First-principles data

1. trimethylsilylated α-cristobalite SiO₂(101) (2.4 OSiMe3/nm², 2.4 OH/nm²), N atom (in a molecule with no bond to the surface; bonded to 2 C and Hf; one of 4 alike) of intact adsorbed Hf(NEtMe)4, adsorbate coverage of 0.61 per nm²: r2SCAN on r2SCAN+rVV10 geometries (remark: one of several forms of this termination) Bader atomic charge q(N) in the electronic ground state -1.30 e, Bader atomic charge q(N) in the core-hole final state, hole charge counted -1.20 e, Bader electrons gained by the adsorbate upon core-hole creation (overestimates the charge transfer) 0.05, max–min spread in initial-state N 1s chemical shifts among like atoms 0.12 eV